Compound	Space group	Functional	Lowest optical phonon at the zone centre (negative if imaginary) [cm⁻¹]
bismuth oxyselenide	I4/mmm	PBE+D3(BJ)	42.93